Computed values

formula; space group; system; method; remark; energy of the overall reaction per atom removed [eV]
ZnO (bulk); P63mc; etch reaction ZnO(s) + 2 HCl(g) + 2 PMe3(g) → ZnCl2(PMe3)2(g) + H2O(g); RPBE//r2SCAN+rVV10; only r2SCAN+rVV10 has a lab check's verdict; -2.09
α-AlF3(01-12) plus one AlF3 unit; -; reaction Al* + 3 F* + 2 C2H6(g) → AlF(C2H5)2(g) + 2 HF(g) at the added Al atom (originally bonded to 5 F), in-plane supercell area: 1.92 nm2; RPBE//r2SCAN+rVV10; r2SCAN+rVV10 missed its lab check on which materials etch; 5.61